First-principles data

crystal	symmetry	system	method	remark	result
cubic CoSi	P2_13	complex of one Si atom on an Co site and one Co vacancy	r2SCAN	this method missed its lab check on diffusion in compounds	effective E_f of the defect in stoichiometric material at 300 °C 4.89 eV
orthorhombic IrSi	Pnma	iridium vacancy defect	RPBE	the same calculation in r2SCAN missed its lab check on diffusion in compounds; the perfect crystal would probably distort at 0 K; the crystal distorts easily, so it may depend on the cell; may not be converged with the cell's size	effective E_f of the defect in stoichiometric material at 300 °C 1.75 eV
Al2Sc	Fd-3m	interstitial Al	PBEsol	not checked against measurements	effective E_f of the defect in stoichiometric material at 300 °C 3.63 eV
Zr vacancy on the Al/Zr-terminated (111) surface of L1_2 Zr3Al	-	ideal, unreconstructed surface	RPBE	not checked against measurements	ΔEf^eff vs. stoichiometric bulk at 300 °C 0.81 eV
Co adatom on Si-terminated fluorite CoSi2(311)	-	bulk-truncated surface, most stable termination	RPBE	not checked against measurements; its lowest form is Si vacancy plus Si adatom plus Co adatom; this ideal face wouldn't be stable in equilibrium	ΔEf^eff vs. stoichiometric bulk at 300 °C 0.27 eV
Ru vacancy on the Al-terminated (210) surface of CsCl-type RuAl	-	bulk-truncated surface, most stable termination	PBEsol	not checked against measurements; uses lower magnetic states in which it wasn't relaxed	ΔEf^eff vs. stoichiometric bulk at 300 °C 0.50 eV
zirconium vacancy on the (10-11)-oriented surface of P6/mmm-structured Zr4Al3 with both Al and Zr in the terminating layer	-	topmost atoms moved to the most favorable positions found, as-cut periodicity retained	RPBE	not checked against measurements; may include the magnetism of the slab's underside; uses lower magnetic states in which it wasn't relaxed	ΔEf^eff vs. stoichiometric bulk at 300 °C 0.69 eV
Al4Ca	I4/mmm	Ca vacancy	r2SCAN	this method missed its lab check on diffusion in compounds	effective E_f of the defect in stoichiometric material at 300 °C 0.64 eV
the Al adatom on Al/Ti-terminated L10 TiAl(101)	-	ideal cut	RPBE	not checked against measurements; uses lower magnetic states in which it wasn't relaxed	ΔEf^eff vs. stoichiometric bulk at 300 °C 1.14 eV
Zr adatom on Al-terminated D023 Al3Zr(101)	-	bulk-truncated surface, most stable termination	RPBE	not checked against measurements; its lowest form is Zr on Al's site plus Al adatom; may include the magnetism of the slab's underside; uses lower magnetic states in which it wasn't relaxed	ΔEf^eff vs. stoichiometric bulk at 300 °C 1.51 eV
the Si vacancy on Sc/Si-terminated CrB-type ScSi(001)	-	ideal cut	PBEsol	not checked against measurements	ΔEf^eff vs. stoichiometric bulk at 300 °C 0.78 eV
the Si adatom on Si-terminated B20 RhSi(111)	-	ideal cut, lowest-energy termination	r2SCAN	not checked against measurements; this ideal face wouldn't be stable in equilibrium	ΔEf^eff vs. stoichiometric bulk at 300 °C 0.93 eV
Al vacancy on Al-terminated θ-CuAl2(001)	-	bulk-truncated surface, most stable termination	r2SCAN	not checked against measurements	ΔEf^eff vs. stoichiometric bulk at 300 °C 0.72 eV
tetragonal HfAl3	I4/mmm	aluminum self-interstitial, Strukturbericht D0_22	r2SCAN	not checked against measurements	effective E_f of the defect in stoichiometric material at 300 °C 0.96 eV
the Rh vacancy on Al/Rh-terminated CsCl-type RhAl(110)	-	ideal cut	RPBE	not checked against measurements	ΔEf^eff vs. stoichiometric bulk at 300 °C 0.93 eV
Ru vacancy on the Ru/Si-terminated (110) surface of CsCl-type RuSi	-	ideal, unreconstructed surface	RPBE	not checked against measurements	ΔEf^eff vs. stoichiometric bulk at 300 °C 0.27 eV
the Pt vacancy on Al/Pt-terminated fluorite PtAl2(110)	-	ideal cut	PBEsol	not checked against measurements; this ideal face wouldn't be stable in equilibrium	ΔEf^eff vs. stoichiometric bulk at 300 °C 0.80 eV
Si adatom on the Si-terminated (10-10) surface of C40 TaSi2	-	topmost atoms moved to the most favorable positions found, as-cut periodicity retained	r2SCAN	not checked against measurements; its lowest form is Si vacancy plus 2 × Si adatom; this form of the face wouldn't be stable in equilibrium	ΔEf^eff vs. stoichiometric bulk at 300 °C -0.27 eV
the Si vacancy on Pd/Si-terminated Fe2P-type Pd2Si(0001)	-	ideal cut, lowest-energy termination	RPBE	not checked against measurements; the crystal distorts easily, so it may depend on the cell	ΔEf^eff vs. stoichiometric bulk at 300 °C 0.66 eV
tetragonal Al3Ru2	I4/mmm	ruthenium self-interstitial	RPBE	not checked against measurements; uses lower magnetic states in which it wasn't relaxed	effective E_f of the defect in stoichiometric material at 300 °C 5.72 eV
Ni2Al3	P-3m1	Ni-Al divacancy	PBEsol	the same calculation in r2SCAN missed its lab check on diffusion in compounds	effective E_f of the defect in stoichiometric material at 300 °C 3.10 eV
the Si vacancy on Si-terminated MnP-type PdSi(011)	-	ideal cut, lowest-energy termination	PBEsol	not checked against measurements; this ideal face wouldn't be stable in equilibrium	ΔEf^eff vs. stoichiometric bulk at 300 °C 0.30 eV
rhombohedral MoAl5	R-3c	aluminum vacancy defect	PBEsol	the same calculation in r2SCAN missed its lab check on diffusion in compounds	effective E_f of the defect in stoichiometric material at 300 °C 0.90 eV
the Al adatom on Al/Hf-terminated CrB-type HfAl(111)	-	ideal cut, lowest-energy termination	RPBE	not checked against measurements	ΔEf^eff vs. stoichiometric bulk at 300 °C 0.48 eV
Y vacancy on Al/Y-terminated D019 Al3Y(10-10)	-	bulk-truncated surface, most stable termination	r2SCAN	not checked against measurements	ΔEf^eff vs. stoichiometric bulk at 300 °C 0.71 eV
cubic ScAl3	Pm-3m	aluminum self-interstitial	RPBE	not checked against measurements	effective E_f of the defect in stoichiometric material at 300 °C 2.83 eV
orthorhombic ZrSi2	Cmcm	zirconium self-interstitial	r2SCAN	not checked against measurements	effective E_f of the defect in stoichiometric material at 300 °C 6.26 eV; complex binding energy (isolated defects minus complex) for Zr on Si's site and Si interstitial 0.63 eV
cubic AlPd	P2_13	palladium vacancy defect	RPBE	the same calculation in r2SCAN missed its lab check on diffusion in compounds	effective E_f of the defect in stoichiometric material at 300 °C 1.48 eV